DFT results

| formula | symmetry | theory | result |
|---|---|---|---|
| YGaAl2N4 | #12 | DFT (PBEsol) | density 5.489 g/cm³; mean distance to the nearest neighbour 2.054 Å; lattice constant a 10.18 Å; lattice constant b 3.062 Å; lattice constant c 5.294 Å; β of the conventional cell 99.86 ° |
| CdFeO2 | P4/mmm | DFT-LDA | volume 11 Å³ per atom |